Calculated properties

Task: estimate the DD-PBE0 on HSE06 geometries result for Ba on Hf's site next to N on O's site in monoclinic HfO2 (space group P21/c) (charge +2, spin 1/2, on the O site with 3 Hf at a mean 2.08 Å, about C1 symmetry).
Answer: net spin on all the Ba atoms 0.00 electrons, net spin on all the Hf atoms 0.03 electrons, net spin on all the N atoms 0.62 electrons and net spin on all the O atoms 0.35 electrons

Task: estimate the r2SCAN result for an O atom (bonded to 3 Ga; 1.86 Å from the defect) at interstitial H (charge -1; as a hydroxyl; nearest metals Ga at 2.5 Å, Ga at 2.5 Å, Ga at 2.7 Å, Ga at 2.9 Å and Ga at 3.1 Å) in amorphous Ga2O3 (a-Ga2O3) (remark: such values missed their lab check; a learned potential made the glass; metals trap two of the electrons; the sign means little, as η is near 1).
Answer: quadrupole coupling C_Q of ¹⁷O 2.31 MHz and field-gradient asymmetry η 0.96

Q: What does r2SCAN+rVV10 give for the band of the antisymmetric Si-C stretch of C bonded to four Si (the higher in wavenumber of 2 such; one mode per cell) at the reacting site after the step Si2H6(g) → Si2H5* + H* (at the two atoms of one dimer (bare Si and bare C)) on adsorbate-free Si(001)-(2x1) (cell area 2.4 nm²) (remark: not checked against measurements; the product may have lower forms; less sure, as it couples to atoms that were held)?
A: The infrared intensity (per cell, field normal to the surface) is 0.0 km/mol.

Q: What does HISS give for zinc on the silicon site near the interface of a-SiO2 on a-InGaZnO4 (at a depth of 5.7 Å in amorphous SiO2 from interface 2, 4-fold coordinated by O) (remark: one site in one model; a metastable level in HSE06; involves a charge at which the stack's own anions bond to each other; the same calculation in HSE06 missed its lab check)?
A: The transition level above valence band of amorphous InGaZnO4 (0/-1) is 2.69 eV.

Q: What does r2SCAN give for an O atom (bonded to 2 In and 2 Ga at 1.91 to 2.43 Å) in amorphous In-Ga oxide (In:Ga = 1:5) (defect-free, quenched sample 8) (remark: such values missed their lab check; a learned potential made the glass)?
A: The quadrupole coupling C_Q of ¹⁷O is -3.05 MHz and the field-gradient asymmetry η is 0.74.

Task: estimate the HSE06 result for Ge on La's site next to a vacancy of O in hexagonal La2O3 (space group P-3m1) (charge 0, spin 1/2, on the O site with 4 La at a mean 2.39 Å, about Cs symmetry, nucleus: La with 7 O at 2.40 to 2.74 Å, 5.59 Å from the atom with the most spin) (remark: this charge is never the stable one; the isotropic part lacks core polarization).
Answer: principal ¹³⁹La hyperfine value (smallest in size) 8.73 MHz, principal ¹³⁹La hyperfine value (middle in size) 8.95 MHz and principal ¹³⁹La hyperfine value (largest in size) 12.1 MHz

Q: What does r2SCAN give for an interstitial H atom near the interface of a GeO2 layer on Ge(001) (5.0 Å into the amorphous GeO2 from interface 1, bonded to 1 O at charge +1, bonded to 1 O at charge -1, Fermi level at the VBM of Ge, against H2 molecules) (remark: one site in one model; its depth differs with its charge; not checked against measurements)?
A: The formation energy (charge +1) is 0.21 eV.

Q: What does CCSD(T)//ωB97X-D3(BJ) give for gaseous TiCp(NMe2) (name: (cyclopentadienyl)(dimethylamido)titanium) (remark: not checked against measurements)?
A: The vertical ionization energy is 5.84 eV and the adiabatic ionization energy (the cation is rearranged) is 5.56 eV.

Q: What does harmonic transition-state theory on RPBE//rev-vdW-DF2 give for the reaction Ni(CH2CHCH2)(Cp)* → Ni(cyclo[CCHCHCHCH])(CH2CHCH2)* + H* on Al/Ni-terminated NiAl(110) precovered with 22.4 Ni per nm² (surface cell area 0.94 nm²) (remark: the barrier may be too high, as the path starts above the reactants' lowest state; only an estimate, as no saddle converged; may be too fast, as any rise to the separated fragments isn't counted)?
A: The log10 of the reaction probability per collision from the gas (300 °C) is -1.9.

Task: estimate the optB88-vdW//rev-vdW-DF2 result for the elementary step SiH2I2* → SiH2I* + I* on the Ir-precovered (19.1 per nm²) Si-terminated IrSi(011) surface, axes b < a < c (surface cell area 1.57 nm²) (remark: the same calculation in rev-vdW-DF2 missed its lab check on clean surfaces' barriers; it may split as it lands; the surface itself rearranges; the saddle is mainly another motion than the bond's breaking).
Answer: activation barrier from the adsorbed reactant 0.35 eV

Task: estimate the LAK on r2SCAN geometries result for a Ga atom (bonded to 5 O; to 4 O without the defect; 3.84 Å from the defect) at an O vacancy with one H 3.5 Å away (charge -1; as H on metal; the missing O was bonded to 1 In and 2 Ga; the metals nearest to the vacant site are In at 1.5 Å, Ga at 1.7 Å, In at 2.6 Å, Ga at 2.9 Å and Ga at 3.2 Å) in amorphous In-Ga-Zn oxide (In:Ga:Zn = 1:2:1) (remark: such values missed their lab check; a learned potential made the glass; metals trap two of the electrons, and in HSE06 such forms are almost never as stable as charge +1; the sign means little, as η is near 1).
Answer: quadrupole coupling C_Q of ⁷¹Ga -11.5 MHz

Q: What does r2SCAN give for an O atom (bonded to 4 In; 3.40 Å from the defect) at an O vacancy holding one H (charge -1; as H on metal; the missing O was bonded to 3 In and 1 Zn; nearest metals In at 2.0 Å, In at 2.0 Å, Zn at 2.3 Å, In at 2.7 Å and Zn at 3.2 Å) in amorphous In-Ga-Zn-O (In:Ga:Zn = 4:2:3) (remark: not checked against measurements; a learned potential made the glass; it may ionize in a larger cell; metals trap two of the electrons, and in HSE06 such forms are almost never as stable as charge +1; without the cell's charged background, about 0.2 eV higher per unit of positive charge; with the core hole its sign may differ)?
A: The initial-state O 1s binding-energy shift (relative to its element's mean in the defect-free film) is 0.58 eV and the initial-state O 1s binding-energy shift (relative to the same atom without the defect) is -0.02 eV.